Computed values

According to LDA, perovskite-structured BaSnO$_3$ ((001) film at +2% biaxial strain, space group Fmmm, pseudocubic axes a ≤ b) (remark: the same calculation in PBEsol on the r2SCAN+rVV10 structure missed its lab check; its symmetry isn't settled) has an ε$_∞$ along a of 4.99, an ε$_∞$ (E ∥ b) of 5.01 and an optical permittivity ε$_∞$ along c of 4.93.

At the PBEsol on r²SCAN+rVV10 geometries level, Er/F co-substituted anatase TiO$_2$ with 1 Er on the Ti sublattice and 1 F on the O sublattice per 8 f.u. (lowest arrangement found, stress-free, space group Cmm2, the ideal anatase cell's axes a ≤ b) (remark: this method missed its lab check) shows an ε$_∞$ along a of 5.78, an ε$_∞$ (E ∥ b) of 6.25 and an optical permittivity ε$_∞$ along c of 5.66.

At the LDA level, perovskite-type SrTiO$_3$ with 2 N and 1 vacancy, both on the O sublattice, per 4 formula units (lowest-energy configuration found, zero stress, space group P1, pseudocubic axes with a ≤ b ≤ c) (remark: the same calculation in PBEsol on the r2SCAN+rVV10 structure missed its lab check) shows an ε$_∞$ along a of 6.06, an ε$_∞$ (E ∥ b) of 6.53 and an optical permittivity ε$_∞$ along c of 6.28.

At the LDA level, SnO$_2$ anatase (unstressed I41/amd structure, a ≤ b in the ideal anatase setting) (remark: the same calculation in PBEsol on the r2SCAN+rVV10 structure missed its lab check) shows an ε$_∞$ along a of 4.08, an ε$_∞$ (E ∥ b) of 4.08 and an optical permittivity ε$_∞$ along c of 4.17.

According to PBEsol, TiO$_2$ anatase (epitaxial (001) film at -0.5% misfit strain, I41/amd symmetry, axes referred to the undistorted anatase cell, a ≤ b) (remark: the same calculation in PBEsol on the r2SCAN+rVV10 structure missed its lab check) has an ε$_∞$ along a of 6.85, an ε$_∞$ (E ∥ b) of 6.85 and an optical permittivity ε$_∞$ along c of 6.24.

According to PBEsol on r²SCAN+rVV10 geometries, perovskite SrTiO3 ((001) film at -2% biaxial strain, space group I4cm, pseudocubic axes a ≤ b) (remark: this method missed its lab check) has an ε$_∞$ along a of 6.23, an ε$_∞$ (E ∥ b) of 6.23 and an optical permittivity ε$_∞$ along c of 5.75.

According to PBEsol on r²SCAN+rVV10 geometries, rutile TiO$_2$ with 2 Ti replaced by La and 1 oxygen vacancy in a supercell of 8 formula units (lowest-energy configuration found, (001) film under 0% biaxial strain, space group P1, ideal rutile axes with a ≤ b) (remark: this method missed its lab check; the rutile cell is partly reconstructed) has an ε$_∞$ along a of 4.95, an ε$_∞$ (E ∥ b) of 5.05 and an optical permittivity ε$_∞$ along c of 5.43.

According to LDA, Lu/F co-substituted anatase TiO$_2$ with 1 Lu on the Ti sublattice and 1 F on the O sublattice per 8 f.u. (lowest arrangement found, stress-free, space group Cmm2, the ideal anatase cell's axes a ≤ b) (remark: the same calculation in PBEsol on the r2SCAN+rVV10 structure missed its lab check) has an ε$_∞$ along a of 5.82, an ε$_∞$ (E ∥ b) of 6.26 and an optical permittivity ε$_∞$ along c of 5.67.

According to LDA, RP-structured Sr$_2$TiO$_4$ ((001) film clamped to the lattice of LaNiO3, space group I4/mmm, the ideal Ruddlesden-Popper cell's axes a ≤ b) (remark: the same calculation in PBEsol on the r2SCAN+rVV10 structure missed its lab check) has an ε$_∞$ along a of 5.21, an ε$_∞$ (E ∥ b) of 5.21 and an optical permittivity ε$_∞$ along c of 4.81.

At the PBEsol on r²SCAN+rVV10 geometries level, a superlattice built from repeated rutile TiO$_2$/SiO$_2$ (100) bilayers (layer thicknesses of 1 and 3 cation planes, stress-free P2/m structure, axes labeled as in ideal rutile) (remark: this method missed its lab check) shows an ε$_∞$ along a of 4.27, an ε$_∞$ (E ∥ b) of 4.40 and an optical permittivity ε$_∞$ along c of 5.23.

According to PBEsol, the 4-formula-unit SrTiO$_3$ perovskite supercell with 1 Zn substituted for Ti and 2 La for Sr (lowest-energy configuration found, zero stress, space group P1, pseudocubic axes with a ≤ b ≤ c) (remark: the same calculation in PBEsol on the r2SCAN+rVV10 structure missed its lab check) has an ε$_∞$ along a of 5.84, an ε$_∞$ (E ∥ b) of 5.71 and an optical permittivity ε$_∞$ along c of 5.70.

According to PBEsol, the 4-formula-unit SrTiO$_3$ perovskite supercell with 1 La substituted for Sr and 1 Al for Ti (lowest arrangement found, (111) film at -2% biaxial strain, space group P1, pseudocubic axes a ≤ b ≤ c) (remark: the same calculation in PBEsol on the r2SCAN+rVV10 structure missed its lab check; for one orientation of the dopants) has an ε$_∞$ along a of 5.61, an ε$_∞$ (E ∥ b) of 5.76 and an optical permittivity ε$_∞$ along c of 5.69.

At the PBEsol level, (Ba, Ta) co-doped rutile TiO$_2$ with 1 Ba and 2 Ta on Ti sites in 8 formula units (lowest-energy arrangement identified, zero stress, space group Cm (No. 8), axes of the ideal rutile cell with a ≤ b) (remark: the same calculation in PBEsol on the r2SCAN+rVV10 structure missed its lab check; the rutile cell is probably only metastable; the rutile cell is partly reconstructed) shows an ε$_∞$ along a of 4.70, an ε$_∞$ (E ∥ b) of 4.70 and an optical permittivity ε$_∞$ along c of 5.43.

According to LDA, rutile TiO2 with 2 Al for Ti and 1 O vacancy in 16 formula units (lowest arrangement found, (110) film at -1% biaxial strain, space group Fmm2, the ideal rutile cell's axes a ≤ b) (remark: the same calculation in PBEsol on the r2SCAN+rVV10 structure missed its lab check; the rutile cell can't hold a distortion that may lower it; for one orientation of the dopants) has an ε$_∞$ along a of 6.22, an ε$_∞$ (E ∥ b) of 6.22 and an optical permittivity ε$_∞$ along c of 7.62.

According to PBEsol, Al/Cl co-substituted anatase TiO$_2$ with 1 Al on the Ti sublattice and 1 Cl on the O sublattice per 8 f.u. (most favorable arrangement found, P1 symmetry, no external stress, a ≤ b in the ideal anatase frame) (remark: the same calculation in PBEsol on the r2SCAN+rVV10 structure missed its lab check) has an ε$_∞$ along a of 6.31, an ε$_∞$ (E ∥ b) of 5.91 and an optical permittivity ε$_∞$ along c of 5.87.

According to PBEsol on r²SCAN+rVV10 geometries, perovskite-structured GdScO$_3$ ((001)-oriented film under 0% biaxial strain, Pnma phase, pseudocubic axes with a ≤ b) (remark: this method missed its lab check; functionals give different space groups) has an ε$_∞$ along a of 4.93, an ε$_∞$ (E ∥ b) of 4.67 and an optical permittivity ε$_∞$ along c of 4.93.

According to LDA, rutile-type TiO$_2$ ((100) film strained 25% of the way to the lattice of SnO2, space group Pnn2, the ideal rutile cell's axes) (remark: the same calculation in PBEsol on the r2SCAN+rVV10 structure missed its lab check) has an ε$_∞$ along a of 7.48, an ε$_∞$ (E ∥ b) of 7.71 and an optical permittivity ε$_∞$ along c of 8.82.

According to LDA, TiO$_2$ (anatase, 8 f.u.) with Ti partially replaced by 2 In and 2 Ta (lowest-energy config. found, stress = 0, SG P$\bar{1}$, ideal anatase axes, a ≤ b) (remark: the same calculation in PBEsol on the r2SCAN+rVV10 structure missed its lab check) has an ε$_∞$ along a of 5.67, an ε$_∞$ (E ∥ b) of 5.40 and an optical permittivity ε$_∞$ along c of 5.17.

According to PBEsol on r²SCAN+rVV10 geometries, rutile TiO$_2$ with 2 Ti replaced by Al and 1 oxygen vacancy in a supercell of 16 formula units ((110) film commensurately strained to a IrO$_2$ substrate, minimum-energy configuration among those examined, Cm symmetry, ideal rutile axes ordered a ≤ b) (remark: this method missed its lab check; the rutile cell can't hold a distortion that may lower it; for one orientation of the dopants) has an ε$_∞$ along a of 6.36, an ε$_∞$ (E ∥ b) of 6.36 and an optical permittivity ε$_∞$ along c of 6.87.

At the PBEsol on r²SCAN+rVV10 geometries level, the 16-formula-unit anatase TiO$_2$ cell containing 1 substitutional Ga_Ti and 1 interstitial H_i (most favorable arrangement found, P1 symmetry, no external stress, a ≤ b in the ideal anatase frame) (remark: this method missed its lab check) shows an ε$_∞$ along a of 6.66, an ε$_∞$ (E ∥ b) of 6.54 and an optical permittivity ε$_∞$ along c of 6.02.

According to PBEsol on r²SCAN+rVV10 geometries, TiO$_2$ (anatase, 8 f.u.) with Ti partially replaced by 1 Zn and 2 Ta (configuration: lowest energy found, stress: zero, space group: Cm, axes: ideal anatase with a ≤ b) (remark: this method missed its lab check) has an ε$_∞$ along a of 6.19, an ε$_∞$ (E ∥ b) of 6.14 and an optical permittivity ε$_∞$ along c of 5.57.

According to PBEsol, perovskite-structured NaTaO$_3$ ((001) epilayer with +1% biaxial strain, sp. gr. P21/m, pseudocubic a ≤ b) (remark: the same calculation in PBEsol on the r2SCAN+rVV10 structure missed its lab check) has an ε$_∞$ along a of 5.29, an ε$_∞$ (E ∥ b) of 5.29 and an optical permittivity ε$_∞$ along c of 5.25.

At the PBEsol on r²SCAN+rVV10 geometries level, perovskite SrHfO$_3$ with 2 Y substituting for Hf and 1 O vacancy per 8 formula units (configuration: lowest-energy found, stress: none, space group: Pm, axes: pseudocubic (a ≤ b ≤ c)) (remark: this method missed its lab check) shows an ε$_∞$ along a of 4.36, an ε$_∞$ (E ∥ b) of 4.32 and an optical permittivity ε$_∞$ along c of 4.32.

According to PBEsol, perovskite CaTiO3 with 4 Sn for Ti in 8 formula units (one quasi-random cell, stress-free, space group P1, pseudocubic axes a ≤ b ≤ c) (remark: the same calculation in PBEsol on the r2SCAN+rVV10 structure missed its lab check) has an ε$_∞$ along a of 4.99, an ε$_∞$ (E ∥ b) of 4.97 and an optical permittivity ε$_∞$ along c of 4.97.